Computed values

1. WC/HfO2 (2.3 nm)/SiO2 (0.7 nm): PBEsol interface line-up with HSE06 oxide band edges effective work function 4.17 eV
2. high-k/metal gate stack (TiC, 2.1 nm HfO2, 0.5 nm SiO2 IL) with 2 Zr at the cap plane, 3 atom(s) missing from the O plane, 4 missing from the contact plane and 2 N + 1 O present in the second plane: PBEsol interface line-up with HSE06 oxide band edges effective work function 4.48 eV
3. TiN on 1.2 nm HfO2 and 0.4 nm SiO2, oxygen plane with 2 C and 1 N: PBEsol interface lineup with HSE06 oxide band edges effective work function 4.47 eV
4. TaC/HfO2 (2.1 nm)/SiO2 (0.5 nm) with 3 N in the oxygen plane and 3 Ru in the contact plane: PBEsol interface line-up with HSE06 oxide band edges effective work function 4.47 eV